DFT results

* LaMnAl4 (space group Pmma): r2SCAN+SOC magnetocrystalline anisotropy constant 0.21 MJ/m³, anisotropy energy E<sub>ani</sub> 0.15 meV per magnetic atom